First-principles data

## zincblende mercury telluride, -3% biaxial (110) strain at constant perpendicular cell length
B1WC results
energy relative to the unstrained structure: 21.65 meV atom⁻¹
average in-plane stress (σ_xx + σ_yy)/2 (tensile > 0): -3.503 GPa